Simulation summary

[PBE] half-Heusler NiMnSb in F-43m, neutral Ni vacancy, 24-atom cell: DOS near EF (about ±0.4 eV) = 0.354 states/eV per atom, spin polarization near EF = 48.29 %, net spin magnetic moment per cell = 32.02 μ_B, highest spin moment of any atom = 3.755 μ_B
[rev-vdW-DF2] PbSe in Cmcm: calculated band gap = 0.72 eV [measured: PbSe (Fm-3m): band gap 0.27 eV (approximate)]
[PBE] tetragonal ordered Sc0.6Al0.4N in I4/mmm, tetragonal: directional harmonic mean hole mass ⟨1/mh*⟩⁻¹ = 0.327 mₑ
[PBEsol] ScAlN2 in I41/amd, (101) surface, 7.7 Å film: surface energy σ = 1.85 J/m²
[r2SCAN+rVV10] 1T-VTe2: DOS near EF (about ±0.2 eV) = 0.747 states/eV per atom, average Fermi velocity = 2.444 10⁵ m/s, spin polarization near EF = 74.17 %, highest spin moment of any atom = 1.600 μ_B
[BLYP] monoclinic Ti5MoN6 in C2/m, monoclinic, (100) facet, 13.4 Å slab: DOS near EF (about ±0.2 eV) = 0.469 states/eV per atom
[r²SCAN] HfZr2N3 in I4/mmm, (110) surface, 6.9 Å film: DOS near EF (about ±0.2 eV) = 0.328 states/eV per atom
[WC] zinc-blende TiC in F-43m, cubic, As_C, site fraction 1/16 (remark: doubtful): net spin magnetic moment per cell = 0.483 μ_B, highest spin moment of any atom = 0.022 μ_B
[HSE06@PBE] monoclinic ordered AlP0.25As0.75 in Cm, monoclinic, (010) facet, 10.0 Å slab: EA = 4.31 eV
[PBE] trigonal PtAs2 in P-3m1, trigonal: a-axis lattice constant = 3.643 Å, lattice parameter c = 4.956 Å, density ρ = 10.05 g/cm^3, average nearest-neighbor distance = 2.548 Å, smallest interatomic separation = 2.548 Å [measured: PtAs2 (pyrite, Pa-3): density 10.58 g/cm³]
[PBEsol] trigonal SnO2 in P3121, trigonal, Ga_Sn, 16.7% Ga doping: net spin magnetic moment per cell = 1 μ_B, highest spin moment of any atom = 0.404 μ_B
[SevenNet-l3i5+D3(BJ) (machine-learned potential)] monoclinic LuNbS6 in Pm, monoclinic, freestanding sheet, layer count 1: ΔEf = -1.07 eV per atom